First-principles data

In the lab, Al2Cu (I4/mcm) shows a resistivity of 6 μΩ cm. We ran DFT (PBEsol) on khatyrkite (Al2Cu) and found that its electrical resistivity at 300 K is 5.1 μΩ·cm.

We ran r2SCAN meta-GGA on tetragonal TaRu2Al3 (space group P4mm) and found that its electrical resistivity at 300 K is 51.6 μΩ·cm.

We ran DFT (PBEsol) on tetragonal NbCu (space group P4/mmm) (in the NbPt lattice) and found that its electrical resistivity at 300 K is 18.7 μΩ·cm.

We ran DFT (PBEsol) on tetragonal IrRu (space group I41/amd) and found that its electrical resistivity at 300 K is 6.4 μΩ·cm.

We ran r2SCAN meta-GGA on hexagonal HfTiAsP (space group P-6m2) and found that its electrical resistivity at 300 K is 36.5 μΩ·cm.

We ran r2SCAN meta-GGA on rhombohedral Zr6CSb (space group R-3) (in the Ti6CSb lattice) and found that its electrical resistivity at 300 K is 79.1 μΩ·cm.

We ran r2SCAN meta-GGA on tetragonal SrAu2GaSn (space group I-4m2) and found that its electrical resistivity at 300 K is 23.2 μΩ·cm.

We ran DFT (PBEsol) on orthorhombic Sc2TiN2 (space group Immm) and found that its electrical resistivity at 300 K is 23.7 μΩ·cm.